[r²SCAN on r²SCAN+rVV10 geometries] bare Co(0001) surface, surface Co atom (bonded to 9 Co, and to O of the adsorbate; 0.2 Å above the adsorbate-free surface's top heavy atom) beside intact adsorbed iPrOH, adsorbed at an areal density of 1.19/nm²: initial-state Bader charge of Co (no core hole) = 0.17 e, Bader charge on core-ionised Co, counting the hole's positive charge = 0.05 e, local spin moment m_s(Co) in the ground state = 1.88 Bohr magnetons, site-resolved Co spin moment after core-hole creation = 0.58 Bohr magnetons